Calculated properties

slab model of the antipolar orthorhombic Pbca Hf0.5Zr0.5O2 (211) surface (free-standing, 5 cation layers), indices in the a, b, c = 10.0, 5.2, 5.1 Å setting, Hf/Zr alternating plane by plane, after adsorption of 4 H2O per side per 90 Å² cell
functional: LDA on r2SCAN+rVV10 geometries
remark: not checked against measurements; sensitive to the arrangement of H
magnitude of the difference between its faces' vacuum levels: 0.40 eV

freestanding (100)-oriented nonpolar Pbcn ZrO2 thin film with a thickness of 6 cation layers, indexing cell 5.0 Å × 5.6 Å × 5.2 Å, O-to-NH substitution density of 1 per 29 Å² per side
functional: PBEsol on r2SCAN+rVV10 geometries
remark: not checked against measurements; the Pbcn crystal isn't quite a minimum; it may have no barrier to the lower form; sensitive to the arrangement of H; only metastable
magnitude of the difference between its faces' vacuum levels: 0.00 eV

free-standing (001)-cut membrane of rutile-structured TiO2 (P42/mnm) comprising 10 cationic layers, 2×2 supercell, 8 HF adsorbed on each surface per 84 Å² cell
functional: r2SCAN+rVV10
remark: not checked against measurements; sensitive to the arrangement of H
magnitude of the difference between its faces' vacuum levels: 0.03 eV
change in ionisation energy from the bare film (from the bulk band edge, mean of both faces): 1.71 eV

P-3m1 hexagonal La2O3 (0001) film, free-standing, 4 cation layers, 2×2 slab supercell, top and bottom each binding 3 NH3 per 53 Å² cell, (hkl) in the 3.9 × 3.9 × 6.1 Å setting
functional: r2SCAN+rVV10
remark: not checked against measurements; sensitive to the arrangement of H
magnitude of the difference between its faces' vacuum levels: 0.01 eV
change in ionisation energy from the bare film (from the bulk band edge, mean of both faces): -1.80 eV

(100)-cut slab of B1-GaN (Fm-3m) with 8 cationic layers and vacuum on both sides, 2×2 supercell, 3 H2O adsorbed on each surface per 36 Å² cell
functional: r2SCAN on r2SCAN+rVV10 geometries
remark: not checked against measurements; it may have no barrier to the lower form; sensitive to the arrangement of H; only metastable
magnitude of the difference between its faces' vacuum levels: 0.01 eV

a free-standing (-101) film of 8 cation layers cut from monoclinic (P21/c) HfO2, with 5 H2O taken up on each face per 35 Å² cell
functional: LDA on r2SCAN+rVV10 geometries
remark: not checked against measurements; some molecules are loosely bound and turn easily; sensitive to the arrangement of H
magnitude of the difference between its faces' vacuum levels: 0.00 eV

(100)-cut slab of B1-AlN (Fm-3m) with 8 cationic layers and vacuum on both sides, 2×2 supercell, 2 H2O adsorbed on each surface per 32 Å² cell
functional: r2SCAN+rVV10
remark: not checked against measurements; it may have no barrier to the lower form; sensitive to the arrangement of H; only metastable
magnitude of the difference between its faces' vacuum levels: 0.00 eV
change in ionisation energy from the bare film (from the bulk band edge, mean of both faces): -3.53 eV